With MACE-MPA-0 (machine-learned potential), we obtain for TaNbW2 in P2/m (+1% biaxial strain in the (001) plane) a volume of 17 Å3/atom.
With HSE06@PBE, we obtain for AlBP2 in P3m1 a calculated energy band gap of 1.2 eV.
With rVV10, we obtain for Si4CGe3 in Amm2 (-1.6% strain applied along the [010] axis) (remark: doubtful) a density of states within about 0.2 eV of the Fermi energy of 0.124 states/eV per atom.
Calculations on AlCoLa2O6 in P4/mmm ((100) biaxial strain, ε = +2%) with AM05 (remark: doubtful) yield a density of states within about 0.2 eV of the Fermi energy of 0.272 states/eV per atom.
Calculations on Al3Ga2P4As in R3m with PET-MAD-S 1.6 (machine-learned potential) yield an elastic constant C44 of 40.49 GPa, an isotropic Poisson ratio (VRH) of 0.249, an empirical-model Hv of 6.972 GPa, a polycrystalline longitudinal sound velocity of 6.441 km/s, a polycrystalline transverse sound velocity of 3.723 km/s and an elastic-constant Debye temperature TD of 446.7 K.
With DFT-LDA, we obtain for Co4Mn2GeSb in R-3m a DOS spin polarization near EF of -16.73 % and a largest local magnetic moment (spin contribution) of 3.012 μ_B.
With GFN1-xTB (tight binding), we obtain for InGa3Al2P6 in R3 (remark: without LO-TO splitting) a maximum zone-center phonon frequency (no LO-TO splitting) of 403 cm⁻¹.
Calculations on GeSiN2O in P21 ((010) biaxial strain, ε = +1.5%) with DFT (PBEsol) yield an ε(0) of 7.
Calculations on BVSi2 in R3m (at 8 GPa) with DFT (PBEsol) yield a volume of 12 Å3/atom.
With HSE06@PBE, we obtain for SnGe3Si2N8 in Pm ((001) biaxial strain, ε = +3.6%) a calculated energy band gap of 3.2 eV.
With DFT (PBEsol), we obtain for Cd5Mg3S7Se in P3m1 (lattice fixed to that of Mg3Zn5S7Se) a ⟨dNN⟩ of 2.368 Å and an average of the 4 shortest interatomic distances from the Cd site of 2.418 Å.
Calculations on Ni3Sb in P63/mmc with DFT (PBEsol) (remark: without LO-TO splitting) yield a maximum zone-center phonon frequency (no LO-TO splitting) of 266 cm⁻¹.